DFT results

DFT (r2SCAN) gives AcHf₂LiN₄ (No. 63) an electron effective mass m* of 0.36 m0.

DFT (r2SCAN) predicts that Rh2Pt9Zn (P4/mmm) has a mean Bader atomic volume of rhodium of 13.4 Å³, a mean Bader atomic volume of platinum of 15.8 Å³ and a mean Bader atomic volume of zinc of 9.7 Å³.

DFT (r2SCAN) gives Zr6AgZn5 (Immm) a principal component of the electric field gradient at the silver site of -0.38 ×10²¹ V/m² and a quadrupole asymmetry parameter for silver of 0.58.

r²SCAN+rVV10 predicts that In₄LiMnSe₈ (No. 160) has a 3d-projected electron count per Mn site in the occupied bands of 5.3, a centre of gravity of the occupied Mn 3d states with respect to the Fermi energy of -3.45 eV, a 5s-projected electron count per In site in the occupied bands of 1.0, a centre of gravity of the occupied In 5s states with respect to the Fermi energy of -6.34 eV, a 5p-projected electron count per In site in the occupied bands of 1.6 and a 4p-projected electron count per Se site in the occupied bands of 4.6.

r²SCAN+rVV10 predicts that AsSSn₃Te (No. 11) has a principal component of the electric field gradient at the sulfur site of 2.18 ×10²¹ V/m², a quadrupole asymmetry parameter for sulfur of 0.10, an abs(CQ) for S of 3.66 MHz and a maximum sulfur nuclear quadrupole resonance (NQR) frequency of 1.83 MHz.

DFT (r2SCAN) gives GeNi (No. 12) an Im ε_inter at ħω = 3 eV of 11 and an Im ε_inter at ħω = 5 eV of 14.

DFT (r2SCAN) predicts that HfNbZr₆ (No. 38) has a lightness (L*) of 82, a CIELAB red-green coordinate a* of 1, a CIE 1976 b* coordinate of 4 and a colour coordinate C* (CIELAB) of 4.

DFT (r2SCAN) predicts that Mg2NiPdAs2 (Ibam) has a DOS at EF of 0.38 per eV per atom.

DFT (r2SCAN) predicts that Rh₂ZnZr (No. 123) has a lightness (L*) of 79, a CIELAB red-green coordinate a* of 2, a CIE 1976 b* coordinate of -3 and a colour coordinate C* (CIELAB) of 3.

DFT (r2SCAN) gives NiRuY₂ (No. 38) a free-carrier plasma frequency of 2.34 eV, a root mean square (RMS) electron velocity on the Fermi surface of 2.66 ×10⁵ m/s, a λ × ρ0 of 26.8 ×10⁻¹⁶ Ω m², a minimum unscreened plasma frequency of 2.09 eV, a maximum Drude plasma frequency of 2.49 eV and a resistivity–mean free path product along the best axis of 22.2 ×10⁻¹⁶ Ω m².

DFT (r2SCAN) gives EuGe₂Ni₂ (No. 139) an Im ε_inter at ħω = 3 eV of 11 and an Im ε_inter at ħω = 5 eV of 8.1.

DFT (r2SCAN) gives FeNiSn₂Ta₂ (No. 122) an effective mass of conduction electrons within the a–b plane of 0.76 m0 and a me*[001] of 1.2 m0.